DFT results

Task: estimate the vdW-DF2 result for hexafluoroacetylacetone (enol) adsorbed on Co(0001), with a full layer of H in fcc hollows (non-dissociative adsorption, θ = 1.19 nm⁻²) (remark: not checked against measurements).
Answer: adsorption energy (negative if bound) -0.55 eV

Q: What does r2SCAN+rVV10 give for the reaction Mo(CO)6 → Mo(CO)5* + CO* at a full inhibitor layer of HCOOH (bound by HCOOH → CHO2* + ½ H2; 7.2 per nm²) on Mo (110), bare (cell footprint 1.54 nm²) (remark: the inhibitors move aside, over an unknown barrier)?
A: The net Bader charge of the reacting C atom at the TS is 0.67 e.

Task: estimate the LAK on r2SCAN geometries result for a Ga atom (neighbours O at 1.83, 1.84 and 1.88 Å; nearest metal Ga at 2.78 Å; 1.69 Å from the defect) with the most spin in its sphere at an O vacancy (charge +1; the missing O was bonded to 2 Ga and 1 Zn; nearest metals Ga at 1.7 Å, Ga at 1.8 Å, Zn at 2.6 Å, Zn at 3.2 Å and Ga at 3.3 Å) in amorphous 1:3:6 indium-gallium-zinc oxide (remark: a learned potential made the glass; this form is never the stable one in HSE06).
Answer: s-orbital spin population in the atom's PAW sphere 0.044 electrons, p-electron spin moment of the atom within its PAW sphere 0.080 electrons and spin-up minus spin-down d occupation in the atom's PAW sphere 0.013 electrons

Q: What does RPBE//rev-vdW-DF2 give for CH3C(CH)(CH2)NH2 adsorbed on Mo/N-terminated β-Mo2N(001) (remark: the same calculation in rev-vdW-DF2 missed its lab check)?
A: The formation energy relative to CH4(g), NH3(g) and H2(g) is 3.99 eV.

Task: estimate the RPBE-D3//r2SCAN+rVV10 result for SiCl4 on fluorinated cubic bixbyite In2O3(111) at 10.1 F nm⁻² (non-dissociative adsorption, θ = 0.56 nm⁻²) (remark: not checked against measurements; one of several forms of this termination; at best metastable, as a reacted form is lower in r2SCAN+rVV10; a bond of the surface opens).
Answer: adsorption energy (negative if bound) -0.09 eV

Task: estimate the scalar-relativistic CCSD(T) result for the P–Cl pair (neutral atoms, isolated) (b = 0 trajectory on the lowest electronic state found, as a function of relative translational energy) (remark: not checked against measurements).
Answer: classical turning point at 1000 eV 0.4285 Å and classical turning point at 3000 eV 0.2633 Å

Q: What does HSE06 ΔSCF on r2SCAN+rVV10 geometries give for an O atom (bonded to C; O-C 1.15 Å; one of 2 alike) of intact adsorbed Co(CO)3(NO) on bare Si(100), with buckled dimers (p(2×2)) (coverage 0.85 per nm²) (remark: its lab check passed, but had no case like this; less sure, as electrons probably drifted into a level that the hole pulls down)?
A: The BE(O 1s) relative to E_vac of the surface prior to adsorption (single-line experimental calibration) is 538.04 eV.

Q: What does DD-RSH-CAM give for As at the Hf position (As_{Hf}) in monoclinic HfO2 (space group P21/c, no. 14) (remark: this method missed its lab check)?
A: The transition level ε(+/-) measured from the VBM is 3.06 eV and the transition level ε(+/-) measured down from the CBM is 3.72 eV.

Q: What does r2SCAN give for Si_Hf-V_Hf pair in HfSi2 (space group Cmcm, no. 63) (remark: this method missed its lab check on diffusion in compounds; a lower path may exist)?
A: The migration barrier along the a axis is 3.33 eV, the activation energy for diffusion along a (formation + migration), stoichiometric crystal at 300 °C is 5.66 eV, the migration barrier along c is 3.61 eV, the c-axis diffusion activation energy Q, E_f + Em, stoichiometric composition at 300 °C is 5.94 eV and the c-direction migration barrier Em (reference: lowest metastable intermediate on the path) is 3.30 eV.

Task: estimate the r2SCAN result for O solute at the Σ13 (31-40)/[0001] symmetrical tilt grain boundary of hcp Ru (0.83 nm² per solute atom) (remark: this method missed its lab check).
Answer: minimum segregation energy over all sites, relative to an interstitial site in bulk Ru (negative if bound) -1.84 eV

Q: What does ωB97M-V//ωB97X-D3(BJ) give for the gas-phase dissociation BMe(PH3)⁺ (rearranged) → BMe + PH3⁺ (remark: not checked against measurements; a structure keeps a stray imaginary mode)?
A: The dissociation energy (T = 0 K) is 4.19 eV.

Task: estimate the RPBE//rev-vdW-DF2 result for the reaction NH2* → NH* + H* on Rh(211) (remark: not checked against measurements).
Answer: surface reaction energy ΔE, each adsorbate in its own cell 0.34 eV